First-principles data

Task: estimate the transition-state theory with Eckart tunneling on r2SCAN-D4//ωB97X-D3(BJ) result for the gas-phase ligand-exchange reaction MoOCl<sub>4</sub> + AlI<sub>3</sub> → MoOCl<sub>3</sub>I + AlClI<sub>2</sub> (remark: not checked against measurements; part of the path wasn't followed, so the barrier may be higher; overstated, as the saddle lies below the reactants).
Answer: log₁₀ of the rate coefficient in cm³ molecule⁻¹ s⁻¹ at 100 °C in the high-pressure limit -11.2, log₁₀ of the rate coefficient in cm³ molecule⁻¹ s⁻¹ at 200 °C in the high-pressure limit -12.2, log₁₀ of the rate coefficient in cm³ molecule⁻¹ s⁻¹ at 300 °C in the high-pressure limit -12.8 and log₁₀ of the rate coefficient in cm³ molecule⁻¹ s⁻¹ at 400 °C in the high-pressure limit -13.2

Task: estimate the ωB97M-V//ωB97X-D3(BJ) result for gaseous Ir(EtCp)2 (name: bis(ethylcyclopentadienyl)iridium) (remark: not checked against measurements).
Answer: vertical IP 4.52 eV, adiabatic IP 3.79 eV, adiabatic electron affinity E<sub>ea</sub> 0.46 eV and E(neutral) − E(anion) at the anion's equilibrium geometry 1.40 eV

Task: estimate the HSE06 ΔSCF on r2SCAN geometries result for an O atom (neighbours Zn at 1.88 Å (which has 4 O), Zn at 2.02 Å (5 O), Zn at 2.06 Å (4 O), In at 2.32 Å (4 O); 3.4 Å from the defect) at an O vacancy (charge 0; the missing O was bonded to 1 In and 3 Zn; nearest metals Zn at 1.7 Å, In at 1.9 Å, Zn at 1.9 Å, Zn at 2.2 Å and Zn at 3.0 Å) in amorphous In-Zn oxide (In:Zn = 1:3) (remark: not checked against measurements; a learned potential made the glass; it may ionize in a larger cell).
Answer: ΔBE(O 1s) relative to the O mean in the defect-free film -0.89 eV

Q: What does transition-state theory on r2SCAN+rVV10 give for HfCl4 adsorbed on a full inhibitor layer of butanethiol (bound by BuSH → C4H9S* + ½ H2; 6.1 per nm²) on clean Cu(111) surface (1.48 nm² cell, gas at 10 Pa) (remark: not checked against measurements; with estimated vibrations)?
A: The lg θ<sub>eq</sub> for molecular adsorption at 250 °C, with no reactions considered is -10.6.